First-principles data

DFT (PBE) run on Y7Rh3 (P63mc, no. 186) finished: ΔH_f = -0.60 eV atom⁻¹
DFT (r2SCAN) run on ZrRu2Be (Fm-3m) finished: ΔH_f = -0.29 eV atom⁻¹
r2SCAN+U run on Li2Co3SbO8 (R-3m) finished: ΔH_f = -1.62 eV atom⁻¹
r2SCAN+rVV10 run on Bi2O3 (C2/c, no. 15) finished: ΔH_f = -1.30 eV atom⁻¹; vs experimental value: Bi2O3 (P21/c): formation enthalpy -571 kJ/mol, or -1.18 eV/atom (298 K)
DFT (PBE) run on MoFeP (Pnma, no. 62) finished: ΔH_f = -0.61 eV atom⁻¹
r2SCAN+rVV10 run on HgO (Pccn, no. 56) finished: ΔH_f = -0.43 eV atom⁻¹; vs experimental value: HgO (red, orthorhombic, Pnma): formation enthalpy -90.71 kJ/mol (298.15 K)
DFT (r2SCAN) run on Cs6OI2 (Fm-3m, no. 225) finished: ΔH_f = -1.07 eV atom⁻¹
DFT (r2SCAN) run on ScTi2BeC4 (Immm, no. 71) finished: ΔH_f = -0.53 eV atom⁻¹
r2SCAN+rVV10 run on post-perovskite NaIrO3 finished: ΔH_f = -1.22 eV atom⁻¹
DFT (r2SCAN) run on NbRh (P2/m, no. 10) finished: ΔH_f = -0.43 eV atom⁻¹
DFT (r2SCAN) run on K2NaAs (F-43m, no. 216) finished: ΔH_f = -0.46 eV atom⁻¹
DFT (r2SCAN) run on RbTl4F5 (I4/m, no. 87) finished: ΔH_f = -2.03 eV atom⁻¹